tetragonal Nb2GeAs3 (P-4m2, no. 115) by HSE06 hybrid DFT (remark: without LO-TO splitting) → top zone-centre optical mode 300 cm^-1
PbHgSe2 (P4/mmm) by PET-OMat-S (machine-learned potential) (remark: without LO-TO splitting) → top zone-centre optical mode 101 cm^-1